Within rev-vdW-DF2, HCl adsorbed on Si-terminated TaSi2(10-12) precovered with 5.9 Si per nm² (1.53 nm² cell) (remark: the search may have missed a lower arrangement of the layer) is found to have a Cl–H bond length in the adsorbate of 1.31 Å.